First-principles data

1. orthorhombic sodium zinc iron fluoride (Na2ZnFeF6) in Amm2, orthorhombic, 2 + 2 superlattice: HSE06 largest on-site spin moment 3.730 μB
2. Ta2NiRh in Pmm2, 3 + 3 superlattice: r²SCAN cell volume per atom 14.9 Å^3/atom
3. WRu3Al2 in Cmmm: PET-MAD-S 1.6 (machine-learned potential) Voigt–Reuss–Hill shear modulus 117.6 GPa, polycrystalline Young's modulus (Hill) 298.9 GPa, frequency of the highest optical mode at Γ in the computed cell 332.5 cm^-1, Poisson's ratio νH in the Hill approximation 0.271, longitudinal sound velocity vl (polycrystalline) 5.887 km s⁻¹, isotropic aggregate VS 3.300 km s⁻¹
4. tetragonal intermetallic Ta4WRu3 in P4/mmm, tetragonal: HISS+SOC density of states N(E) averaged over approximately EF ± 0.4 eV 0.578 states/eV per atom